First-principles data

## rhombohedral PbZnF₆ in R3̄
derived from the RPA on formation and cohesion (on r2SCAN's orbitals) results
formation energy per F atom by the RPA: -2.87 eV

## cubic PbMnF₆ in Fm3̄m
derived from the RPA on formation and cohesion (on r2SCAN's orbitals) results
formation energy per F atom by the RPA: -3.21 eV

## rhombohedral barium hexafluorostannate in R3̄
derived from the RPA on formation and cohesion (on r2SCAN's orbitals) results
formation energy per F atom by the RPA: -4.40 eV